Calculated properties

| Compound | Space group | Case | Functional | Remark | Result |
|---|---|---|---|---|---|
| SrNb2O6 | C2/m, No. 12 | - | LAK | doubtful | harmonic average of the effective mass of holes over crystal directions 1.391 m0 |
| K5AuP2 | R-3m | - | r²SCAN | doubtful | harmonic average of the effective mass of holes over crystal directions 2.400 m0 |
| RbK4F5 | C2/m, No. 12 | - | HISS | doubtful | harmonic average of the effective mass of holes over crystal directions 3.160 m0 |
| MgCdZn3Te5 | Imm2, No. 44 | - | PBEsol | - | harmonic average of the effective mass of holes over crystal directions 0.241 m0; shear modulus (VRH average) 18.07 GPa; E_VRH 47.83 GPa; ν (Hill average) 0.323; polycrystalline longitudinal sound velocity 3.597 km s⁻¹ |
| K5RbBr6 | Cm, No. 8 | - | r2SCAN+D4 | doubtful | harmonic average of the effective mass of holes over crystal directions 1.641 m0 |
| Be8S7O | Imm2 | - | r²SCAN | - | harmonic average of the effective mass of holes over crystal directions 0.767 m0; median optical transition energy E_med 8.113 eV; E_mix (ref. BeO and BeS, both P42/mnm) 107.3 meV/atom |
| Hg3Mg6Se4S2Te3 | Cm, No. 8 | - | HSE06 | - | harmonic average of the effective mass of holes over crystal directions 0.269 m0; E_mix (ref. HgMg2Se2Te and HgMg2S2Te, both P3m1) 0.130 meV/atom |
| NiCl2 | P63mc, No. 186 | freestanding sheet, 3 layers | HISS | - | harmonic average of the effective mass of holes over crystal directions 0.783 m0; max. atomic spin moment m_s 1.713 μB |